crystal	space group	functional	result
ScMn4Pd15	P4/mmm	DFT (r2SCAN)	first-neighbor distance r(Mn–Pd) 2.75 Å; Pd–Pd nearest-neighbor distance 2.75 Å; first-neighbor distance r(Sc–Pd) 2.77 Å
Yb2(C2O4)(HPO3)2·4H2O	P-1	DFT (r2SCAN)	first-neighbor distance r(H–O) 0.97 Å; first-neighbor distance r(C–O) 1.25 Å; first-neighbor distance r(H–P) 1.39 Å; first-neighbor distance r(P–O) 1.52 Å; first-neighbor distance r(Yb–O) 2.25 Å
Cu2Ga2Al	Pmmn	DFT (r2SCAN)	first-neighbor distance r(Cu–Ga) 2.47 Å; first-neighbor distance r(Cu–Al) 2.48 Å
CaFeV(P2O7)2	P1	r2SCAN+U	first-neighbor distance r(P–O) 1.49 Å; first-neighbor distance r(Fe–O) 1.93 Å; first-neighbor distance r(V–O) 1.96 Å; first-neighbor distance r(Ca–O) 2.23 Å
FeCoAl2	P4/mmm	DFT (r2SCAN)	first-neighbor distance r(Co–Al) 2.45 Å; first-neighbor distance r(Fe–Al) 2.56 Å
La3Mg2In3	Immm	DFT (r2SCAN)	first-neighbor distance r(Mg–In) 3.01 Å; first-neighbor distance r(La–Mg) 3.31 Å; first-neighbor distance r(La–In) 3.41 Å
Hf4Fe3Ni	Pmmm	DFT (r2SCAN)	first-neighbor distance r(Hf–Fe) 2.69 Å; first-neighbor distance r(Hf–Ni) 2.73 Å
TiAuZn4	P6/mmm	DFT (r2SCAN)	Zn–Zn nearest-neighbor distance 2.46 Å; first-neighbor distance r(Ti–Zn) 2.82 Å; first-neighbor distance r(Ti–Au) 2.85 Å